Calculated properties

compound  symmetry  method  elastic constant C44 [GPa]  Poisson's ratio (Hill average)  longitudinal speed of sound in a polycrystal [km/s]  transverse speed of sound in a polycrystal [km/s]  elastic Debye temperature [K]
Al5Ti  P-3m1, No. 164  EAM (force field)  13.75  0.366  6.010  2.766  359.2